Computed values

chalcopyrite As2GeZn (#122)
functional: OFR2
a-axis lattice constant: 5.639 angstrom
c-axis length: 11.145 angstrom
measured: a = 5.671, c = 11.153 Å (chalcopyrite, 298 K)